DFT results

Q: What does HSE give for near-interface oxygen vacancy in a-Al2O3/a-InGaZn4O7 (a-Al2O3 side, 2.1 Å from interface 2, site with 3 Al nearest neighbors) (remark: one site in one model; this method missed its lab check)?
A: The isotropic Al-27 hyperfine coupling of the atom with the most spin (charge state +1) is 347.0 MHz.

Q: What does HSE give for interstitial H near the interface of Al2O3 on As-terminated In0.5Ga0.5As(001) (1.6 Å into In0.5Ga0.5As, measured from its bottom As-terminated (001) boundary with Al2O3 (interface 2), bonds to As: 1 at q = +1, 1 at q = -1) (remark: one site in one model; this method missed its lab check)?
A: The isotropic Al-27 hyperfine coupling of the atom with the most spin (charge state 0) is 504.1 MHz.